- unsupported 8-cation-layer Hf₀.₅Zr₀.₅O₂ (011) slab cleaved from the monoclinic P21/c phase, Hf and Zr ordered on alternate planes, bare 2×1 slab: r²SCAN+rVV10 (remark: not checked against measurements) ⟨M–O⟩ bond length of 2-coordinated surface O atoms 1.98 Å, average q_Bader of surface O bound to 2 cations -1.21 e, ⟨M–O⟩ bond length of 3-coordinated surface O atoms 2.12 Å, average q_Bader of surface O bound to 3 cations -1.32 e
- gaseous Zr(SH)3, name: tris(sulfanyl)zirconium: ωB97M-V//ωB97X-D3(BJ) (remark: not checked against measurements) IE_v 7.37 eV, adiabatic IP 7.05 eV, vertical electron affinity 1.20 eV, adiabatic electron affinity (AEA) for forming the rearranged anion 3.29 eV, vertical detachment energy of the rearranged negative ion 4.63 eV
- pristine Ru(0001), HfI4 adsorbed on a full inhibitor layer of acetylacetone (enol) (bound by Hacac → C5H7O2* + ½ H2; 2.5 per nm²), cell footprint 1.57 nm²: rev-vdW-DF2//r²SCAN+rVV10 (remark: not checked against measurements) ΔE_ads for the molecularly adsorbed state (negative = stable) -0.66 eV
- amorphous InGaZnO4 of low density (5.53 g/cm³), O atom (bonded to 1 Ga and 3 Zn at 1.92 to 2.00 Å), defect-free, quenched sample 8: DFT-r2SCAN (remark: such values missed their lab check; a learned potential made the glass) nuclear quadrupole coupling constant C_Q of ¹⁷O -1.44 MHz, electric field gradient asymmetry parameter 0.46
- fragmentation of surface-bound Al(N(CH₃)₂)F₂ into AlF₂ and N(CH₃)₂ adsorbates on the aluminum-terminated (100) facet of RuAl: harmonic transition-state theory on rev-vdW-DF2 (remark: this method missed its lab check on barriers) log10 of the forward rate constant in s⁻¹ at 200 °C -0.6, log10 of the forward rate constant in s⁻¹ at 300 °C 1.8, log10 of the forward rate constant in s⁻¹ at 400 °C 3.5, log10(k_rev/s⁻¹) at 300 °C, per site at unit coverages 9.9, log10 of the probability of reaction per surface impingement from the gas at 300 °C 0.0
- amorphous In-Ga-Zn oxide (In:Ga:Zn = 1:3:2), Ga atom (bonded to 4 O; 3.37 Å from the defect) at an O vacancy holding one H (charge -1; as H on metal; the missing O was bonded to 1 In, 1 Ga and 2 Zn; nearest metals Ga at 1.5 Å, Zn at 1.9 Å, Zn at 2.6 Å, In at 2.7 Å and Ga at 3.6 Å): DFT-r2SCAN (remark: not checked against measurements; a learned potential made the glass; it may ionize in a larger cell; metals trap two of the electrons, and in HSE06 such forms are almost never as stable as charge +1; without the cell's charged background, about 0.2 eV higher per unit of positive charge; with the core hole its sign may differ) initial-state Ga 1s core-level shift (CLS) from the mean Ga binding energy in the defect-free film -0.08 eV, ΔE_B(Ga 1s, initial state) with respect to the same site in the defect-free cell -0.28 eV
- OH adsorbate on the clean (111) surface of palladium, molecular adsorbate, areal density 0.95 nm⁻²: RPA@PBEsol//r²SCAN+rVV10 adsorption energy, negative when adsorption is favourable -2.25 eV
- amorphous phase of In-Ga-Zn-O with 3:2:1 cation stoichiometry, In atom (bonded to 5 O; to 6 O without the defect; 2.59 Å from the defect) at an O vacancy (charge +2; the missing O was bonded to 4 In; nearest metals In at 2.4 Å, In at 2.6 Å, In at 2.6 Å, In at 2.7 Å and Ga at 3.8 Å): DFT-r2SCAN (remark: such values missed their lab check, which had only other elements; a learned potential made the glass) ¹¹⁵In nuclear quadrupole coupling constant (C_Q) -317 MHz, electric field gradient asymmetry parameter 0.34
- gas-phase reaction TeMe(SiH3) → TeMe + SiH3: a collision-limit estimate on r²SCAN-D4//PBE0-D3(BJ) (remark: not checked against measurements; spin-orbit coupling is treated only roughly) upper-bound log10 k(p→∞) at 200 °C, with k in s⁻¹ -9.3, upper-bound log10 k(p→∞) at 300 °C, with k in s⁻¹ -4.6, upper-bound log10 k(p→∞) at 400 °C, with k in s⁻¹ -1.4
- the reaction HCl* → Cl* + H* on Ni/Si-terminated NiSi(111): harmonic transition-state theory on r²SCAN+rVV10//rev-vdW-DF2 (remark: the same calculation in rev-vdW-DF2 missed its lab check on barriers) log10 of the forward rate constant in s⁻¹ at 200 °C 12.1, log10 of the forward rate constant in s⁻¹ at 300 °C 12.0, log10 of the forward rate constant in s⁻¹ at 400 °C 12.0, log10(k_rev/s⁻¹) at 300 °C, per site at unit coverages -5.6, log10 of the probability of reaction per surface impingement from the gas at 300 °C -0.2
- O vacancy binding two H atoms in amorphous In-Ga-Zn-O (In:Ga:Zn = 4:2:3), averaged across sites: HSE06 + transition-state theory with r²SCAN prefactors (remark: a learned potential made the glass; not checked against measurements; in r2SCAN it would probably ionise first at some sites; a larger cell would probably lower r2SCAN's barrier at some sites) common logarithm of the lowest-barrier rate per second for one of two metal-bound H moving to form a hydroxyl, the other H staying on metal, q = 0, 100 °C 1.0, common logarithm of the lowest-barrier rate per second for one of two metal-bound H moving to form a hydroxyl, the other H staying on metal, q = 0, 250 °C 4.4, common logarithm of the lowest-barrier rate per second for one of two metal-bound H moving to form a hydroxyl, the other H staying on metal, q = 0, 400 °C 6.4
- zinc-blende carborundum, Be_C defect, charge q = 0, 2S = 2: HSE06 (partly with r²SCAN force constants) + T-matrix and Boltzmann transport (remark: the same calculation in r2SCAN missed its lab check; leaves out scattering by the defect's spin or reorientation; may not be converged in the phonon mesh; from a small supercell, whose images affect the defect strongly) defect concentration at which κ_latt(300 K) is 10% below its defect-free value 1.6e+18 cm^-3, defect concentration at which κ_latt(300 K) is 50% below its defect-free value 3.1e+19 cm^-3